DFT results

We ran r²SCAN with HSE06 band edges on a vacancy on the As sublattice in CdGa4As4Se (R3m) (lattice site 3a (0 0 0.05), growth environment most favourable for its incorporation) (remark: further charges may be stable) and found that its defect formation energy at mid-gap is 2.05 eV.
We ran r²SCAN on the (11-20) surface of Ba2Mg17 (R-3m) (ending in half a plane of Mg over Mg and, on the other side, ending in half a plane of Mg over Ba2Mg5) and found that its average surface formation energy is 0.74 J/m2 and its average isotropic surface stress (positive = tensile) is 0.3 N/m.
We ran r²SCAN on a (100)-oriented surface of Mn2VAl intermetallic (Fm-3m) (outermost layer 2 Mn, subsurface VAl) and found that its work function φ is 3.67 eV.
We ran HSE on C substituting for N next to C substituting for N in h-boron nitride (remark: shallow levels aren't counted) and found that its maximum stable defect charge q is 1 e and its lowest stable charge state is -2 e.
We ran HSE on Si vacancy in tetragonal SiS2 (I-42d) (remark: further charges may be stable) and found that its ε(+2/0) − E_v is 1.01 eV, its E_c − ε(+2/0) is 3.19 eV, its ε(0/-2) − E_v is 2.75 eV, its E_c − ε(0/-2) is 1.45 eV, its ε(-2/-4) − E_v is 3.88 eV and its E_c − ε(-2/-4) is 0.32 eV.
We ran r²SCAN with HSE06 band edges on O vacancy in delafossite CuRhO2 (R-3m) (remark: further charges may be stable) and found that its PL band width W(300 K) for hole capture by the -1 state is 0.22 eV.
We ran r²SCAN+rVV10 with HSE06 band edges on Se substituting for P in sodium phosphide (NaP15) (P-1) (Wyckoff site 2i, x = 0.11, y = 0.91, z = 0.35) and found that its unpaired electron count at charge +1 is 0.00, its unpaired electron count at charge 0 is 1 and its unpaired electron count at charge -1 is 0.00.
We ran r²SCAN on a (100)-oriented surface of scandium niobium silicide (Sc2Nb3Si4) (Pnma) (outermost layer a half layer of Sc, subsurface Si) and found that its γ_surf is 2.35 J/m2.
We ran r²SCAN on La5Si3O13 (P63/m) and found that its E_form is -3.50 eV/atom.
When Si substituting for Ga next to a vacancy on the Ga sublattice in IGZO (P2/m) (ordered mixed crystal) is calculated with HSE (remark: the host may rearrange around Si_Ga–v_Ga(+1); Si_Ga–v_Ga can rearrange into a lower defect), the magnetic moment (q = +1) is 1 Bohr magnetons.
We ran r²SCAN on a (001)-oriented surface of lanthanum scandium aluminum sulfide (La2ScAlS6) (P21/c) (outermost layer a half layer of La2S2, subsurface 2 S, ScAl, 2 S and La2S2, from the bulk band edges) and found that its valence band maximum below the vacuum level is 5.08 eV.
We ran HSE on Rh2O3(II)-type ferric oxide(101) (outermost layer O, subsurface Fe, from the bulk band edges) and found that its E_vac − E_CBM is 4.10 eV. Experiment gives Fe2O3 (α, R-3c) an electron affinity of 4.5 eV.